First-principles data

## gaseous GaMe2(dmae), name: (2-dimethylaminoethoxo)dimethylgallium
ωB97M-V//ωB97X-D3(BJ) results
O(2p) character of the hole left by vertical ionisation: 52 %
C(2p) character of the hole left by vertical ionisation: 31 %
H(1s) character of the hole left by vertical ionisation: 9 %
rms radius of the hole orbital for vertical ionization: 2.0 Å

## amorphous In-Ga oxide (In:Ga = 1:1), Ga atom (bonded to 6 O; to 5 O without the defect; 2.96 Å from the defect) at interstitial H (charge +1; as a hydroxyl; nearest metals In at 2.6 Å, Ga at 2.8 Å, In at 2.8 Å, Ga at 3.0 Å and Ga at 3.0 Å)
r2SCAN results
remark: not checked against measurements; a learned potential made the glass; without the cell's charged background, about 0.2 eV higher per unit of positive charge; with the core hole its sign may differ
initial-state ΔBE(Ga 1s) vs. the Ga mean in the defect-free film: 0.60 eV
Ga 1s BE shift (initial state only, same atom, defective minus pristine): 0.15 eV

## Ge-H cleavage reaction between F⁻(aq) and the GeH(SiH3)F-H cluster model of SiGe, 3 further explicit waters, etchant at 1 mol/L, associative path
ωB97M-V/C-PCM//B3LYP-D4 results
remark: this method missed its lab check; ωB97M-V's barriers for Ge and SiGe are far above those from measured etch rates
ΔG‡(25 °C, largest rise from reactants or any earlier minimum): 140.7 kJ mol⁻¹
log10 k (Eyring, per bond, k in s⁻¹, 25 °C, 1 M etchant): -11.9

## I⁺ fragment ion production via e⁻ + GeCl2I → GeCl2 + I⁺ + 2e⁻ in the gas phase
PBE0-D3(BJ)//ωB97X-D3(BJ) results
remark: not checked against measurements
0 K thermochemical threshold energy: 11.30 eV